{"formula": "trigonal Te", "sg": "P3121", "case": "Cl on Te's site", "xc": "r2SCAN+rVV10", "Cl–Te nearest-neighbour bond length for charge +1 [angstrom]": 2.73, "Cl dopant offset from the lattice site at q = +1 [angstrom]": 0.69, "Cl–Te nearest-neighbour bond length for charge 0 [angstrom]": 2.55, "Cl dopant offset from the lattice site at q = 0 [angstrom]": 0.62, "Cl–Te nearest-neighbour bond length for charge -1 [angstrom]": 2.52, "Cl dopant offset from the lattice site at q = -1 [angstrom]": 0.74}